Simulation summary

When Ba₃Te₂F₂ (space group C2/m) is calculated with r²SCAN+rVV10, the incompressibility is 39 GPa. We ran r²SCAN+rVV10 on Mn₂GeSe₄ (space group I-42m) and found that its incompressibility is 33 GPa. We ran r2SCAN meta-GGA on SrSnO₃ (space group P2₁/m) and found that its incompressibility is 64 GPa. When YAu₂InGa (space group P4/nmm) is calculated with r2SCAN meta-GGA, the incompressibility is 100 GPa. When HfGa (space group Pbcm) is calculated with r2SCAN meta-GGA, the incompressibility is 128 GPa. We ran r2SCAN meta-GGA on CsMn₂P₂ (space group I4/mmm) and found that its incompressibility is 31 GPa. Measurements on SmAlO3 (Pnma) find a bulk modulus of 198 GPa (perovskite, isotropic aggregate). We ran r2SCAN meta-GGA on orthorhombic SmAlO₃ and found that its incompressibility is 200 GPa. We ran r²SCAN+rVV10 on Sr₆Si₂NF (space group Fm-3m) and found that its incompressibility is 46 GPa. We ran r2SCAN meta-GGA on ZnB₄O₇ (space group Cmcm) and found that its incompressibility is 237 GPa. We ran r2SCAN meta-GGA on La₂YPd₄Ge₃ (space group P-4m2) and found that its incompressibility is 99 GPa. We ran r2SCAN meta-GGA on ZrTa5C6 (space group C2/m) and found that its incompressibility is 321 GPa. We ran r2SCAN meta-GGA on Y₄CuSeS₂ (space group P2/m) and found that its incompressibility is 81 GPa. When Sc5RuGa4 (space group P4/mmm) is calculated with r2SCAN meta-GGA, the incompressibility is 95 GPa. We ran r2SCAN meta-GGA on LaGaOS2 (space group Pca21) and found that its incompressibility is 61 GPa. When Ba₃MgTaNbO₉ (space group P3m1) is calculated with r2SCAN meta-GGA, the incompressibility is 144 GPa. We ran r²SCAN+rVV10 on Sr₂IrZn (space group R3m) and found that its incompressibility is 28 GPa. When V4Mn3Ru (space group Pmmm) is calculated with r2SCAN meta-GGA, the incompressibility is 112 GPa. When RuPSe (space group P21/c) is calculated with r2SCAN meta-GGA, the incompressibility is 164 GPa. When HfTi₂AlN (space group Cmcm) is calculated with r2SCAN meta-GGA, the incompressibility is 155 GPa. We ran r2SCAN meta-GGA on NiIrCuGa (space group F-43m) and found that its incompressibility is 219 GPa. When Zr₅CN₄ (space group I4/m) is calculated with r2SCAN meta-GGA, the incompressibility is 256 GPa. When PdAg (space group P-6m2) is calculated with r2SCAN meta-GGA, the incompressibility is 142 GPa. We ran r2SCAN meta-GGA on Zn₄OF₆ (space group P6₃mc) and found that its incompressibility is 132 GPa. When TiNb₂O₆ (space group C2) is calculated with r²SCAN+U, the incompressibility is 206 GPa.